{"formula": "ZnGaAlGeN4", "sg": "I-4", "case": "temperature: 600, bands: hse06, doping: 21", "xc": "Boltzmann transport with scattering in proportion to the density of states (r2SCAN's bands fitted to HSE06's, with spin-orbit coupling)", "thermopower at 600 K for hole doping of 10²¹ cm⁻³ in the DOS scattering model [uV/K]": 130}
{"formula": "Cu2CdSiS4", "sg": "I-42m, no. 121", "case": "temperature: 600, doping: 21", "xc": "scattering in proportion to the density of states in r2SCAN with spin-orbit coupling", "thermopower at 600 K for hole doping of 10²¹ cm⁻³ in the DOS scattering model [uV/K]": 97}